Simulation summary

Calculations on Al at the Zr position in ordered Hf$_{0.5}$Zr$_{0.5}$O$_2$ (#7) (polar orthorhombic phase, Hf and Zr in alternate (001) planes, charge 0, spin 1/2, about C1 symmetry, nucleus: Zr with 7 O at 2.03 to 2.31 Å, 4.79 Å from the atom with the most spin) with PBEsol on HSE06 geometries (remark: a lower, rearranged state exists) yield a ⁹¹Zr quadrupole coupling constant C$_Q$ of 23.7 MHz and a net spin within the atom's Voronoi cell of 0.000 electrons. Calculations on a Cl atom (bonded to W; Cl-W 2.31 Å) of intact adsorbed WCl5 on (2×2)-O_fcc/Ir(111) at θ_O = 0.25 (coverage 0.98 per nm²) with r2SCAN ΔSCF on r2SCAN+rVV10 geometries (remark: not checked against measurements; a bond of the surface opens) yield a Cl 2p3/2 binding energy shift relative to Cl bonded to H in gas-phase HCl (work function of the adsorbate-free surface added) of -3.89 eV, a Cl 2p3/2 XPS shift due to initial-state effects, relative to H-bound Cl in HCl vapor, after adding the work function of the surface without adsorbate of -0.01 eV and a screening term in ΔE$_B$(Cl 2p3/2) relative to H-bound Cl in HCl(g), with the adsorbate-free work function φ added to the Fermi-referenced E$_B$ of -3.88 eV. Calculations on one H$_2$S molecule on unsupported monolayer h-BN containing a four-vacancy cluster (one N site and its three first neighbors) with substitutional O at its 6 edge sites with rev-vdW-DF2 on r2SCAN+rVV10 geometries (remark: r2SCAN+rVV10 missed its lab check on the few such cases measured) yield a physisorption binding energy E$_b$ (negative for a bound state) of -0.300 eV. Calculations on tetragonal (P42/nmc) HfO2 with Y on 6.25% of the cation sites and compensating vacancies on 1.56% of the O sites (clamped to the polar phase's (001) plane at +3% biaxial strain, in its own lowest orientation, one quasi-random Hf30Y2O63 cell) with PBEsol (remark: not checked against measurements; the tetragonal cell is distorted, and is tetragonal only on average) yield a min(a$_{pc}$, b$_{pc}$, c$_{pc}$) of 5.056 Å, a b$_{pc}$ (a$_{pc}$ ≤ b$_{pc}$ ≤ c$_{pc}$) of 5.184 Å and a longest edge of the pseudocubic cell of 5.398 Å. Calculations on gaseous SnEtCl2 (name: dichloro(ethyl)tin) with ωB97M-V//ωB97X-D3(BJ) (remark: not checked against measurements) yield a vertical IE of 8.58 eV, an adiabatic IP of 7.66 eV, a vertical first electron affinity of 2.42 eV, an AEA of 3.07 eV and a vertical photodetachment energy of the anion of 3.45 eV. Calculations on an In atom (bonded to 5 O and 1 H; to 6 O without the defect; 2.14 Å from the defect) at an O vacancy holding one H (charge +1; as H on metal; the missing O was bonded to 4 In; nearest metals In at 2.1 Å, In at 2.3 Å, In at 2.3 Å, In at 2.5 Å and Ga at 3.5 Å) in amorphous In-Ga-Zn-O (In:Ga:Zn = 3:1:2) with HSE06 on r2SCAN geometries (remark: such values missed their lab check, which had only other elements; a learned potential made the glass) yield a ¹¹⁵In quadrupolar coupling constant C_Q of -103 MHz. Calculations on a Zn atom (bonded to 5 O; 3.22 Å from the defect) at an O vacancy (charge +2; the missing O was bonded to 1 In, 1 Ga and 1 Zn; nearest metals Ga at 2.2 Å, In at 2.3 Å, Zn at 2.3 Å, Zn at 2.7 Å and Zn at 3.2 Å) in amorphous InGaZnO4 (cooled at 3 K/ps) with r2SCAN (remark: such values missed their lab check; a learned potential made the glass) yield a ⁶⁷Zn quadrupolar coupling constant C_Q of -11.1 MHz and a η (EFG) of 0.28. With ωB97M-V without VV10//ωB97X-D3(BJ), we obtain for gaseous ZrF4(NH3) (name: amminetetrafluorozirconium) a total dipole moment of 5.38 D. With rev-vdW-DF2//r2SCAN+rVV10, we obtain for the reaction YCl3* + TMEDA(g) → YCl3(TMEDA)* (TMEDA = tetramethylethylenediamine) at a top Y atom (originally bonded to 5 O) on bare bixbyite Y2O3(111) (1.94 nm² cell) (remark: not checked against measurements; a state may be metastable) a ΔE$_{rxn}$ for the ligand-uptake step of 0.18 eV. With DD-PBE0 on HSE06 geometries, we obtain for O at an interstitial site in 4H-CSi (4H polytype, charge -1, spin 1/2, about Cs symmetry, nucleus: Si with 1 O at 1.63 Å and 3 C at 1.86 to 1.88 Å, with the most spin) (remark: this charge is never the stable one; probably depends on the cell's size; the isotropic part lacks core polarization) a ²⁹Si isotropic hf coupling (A$_{xx}$ + A$_{yy}$ + A$_{zz}$)/3 of -108 MHz and an axial component b of the ²⁹Si hyperfine tensor (A∥ = a + 2b) of -17.8 MHz. Calculations on a single sulfur atom substituted into the rhodium lattice 2.2 Å beneath the (111) face with BEEF-vdW on rescaled rev-vdW-DF2 geometries (remark: the same calculation in rev-vdW-DF2 missed its lab check on pure metals) yield an E$_f$(S_Rh) referenced to H$_2$S(g) − H$_2$(g) and solid Rh of 0.84 eV and an energy of the impurity at this site relative to the same kind of site 4.3 Å deep (negative means more stable here) of -0.31 eV. With RPBE//r2SCAN+rVV10, we obtain for the etch step *MoOCl2 + *Cl → MoOCl3(g) (the Mo is an adatom, and takes Cl from the terrace) on Mo(110) bearing 0.9 terrace Cl per nm² (1.12 nm² cell) (remark: not checked against measurements; the open-shell product is less sure) a reaction energy including product desorption of 3.66 eV. Calculations on the reaction Si-C + CH3OH → Si-OCH3 + H-C of one molecule with one Si-C bond in a-SiCN:H with 39 at.% H (modeled as Si$_{36}$N$_{22}$C$_{28}$H$_{54}$) (at one 1.87 Å bond picked as typical, with the attacked Si bonded to 1 N and 3 C, and the leaving C to 2 H and 2 Si at angles of 105°, 113° and 117° to the bond) with r2SCAN on r2SCAN+rVV10 geometries (remark: barely checked against measurements; the glass is a bond-switching model; probably about 0.2 eV too low, to judge by coupled cluster on molecules) yield a ΔE‡ (relative to the separated gas molecule and glass) of 2.75 eV and a reaction barrier measured from the molecule's most stable state beside the bond of 2.98 eV. With rev-vdW-DF2//r2SCAN+rVV10, we obtain for the etch reaction MnCl2(s) + 2 PMe3(g) → MnCl2(PMe3)2(g) of periodic bulk crystal of MnCl$_2$ (R-3m) (remark: only r2SCAN+rVV10 has a lab check's verdict) an overall ΔE per removed atom of -0.16 eV. Calculations on the gas-phase ion-pair formation e⁻ + AsH(NMe2) → As(NMe2)⁺ + H⁻ + e⁻ with PBE0-D3(BJ)//ωB97X-D3(BJ) (remark: not checked against measurements) yield a thermochemical threshold E$_{th}$(0 K) of 9.16 eV. Calculations on the reaction chain-C6* → CCCCC* + C* on Al/Co-terminated CoAl(110) (chain-C6: a chain of bare carbon atoms) with optB88-vdW//rev-vdW-DF2 (remark: not checked against measurements) yield a reaction energy relative to isolated adsorbed species, without coadsorbate interactions of 0.17 eV.